Computed values

Within r2SCAN, an O atom (bonded to 2 In, 1 Ga and 1 Zn; 3.03 Å from the defect) at interstitial H (charge -1; as a hydroxyl; nearest metals Zn at 2.4 Å, Zn at 2.5 Å, Zn at 2.6 Å, In at 2.6 Å and Ga at 2.8 Å) in InGaZnO4 in the amorphous state (remark: such values missed their lab check; a learned potential made the glass; it may ionize in a larger cell; metals trap two of the electrons, and in HSE06 such forms are almost never as stable as charge +1) is found to have a ¹⁷O quadrupole coupling C_Q (eQV_zz/h) of 1.81 MHz and a η (EFG) of 0.83.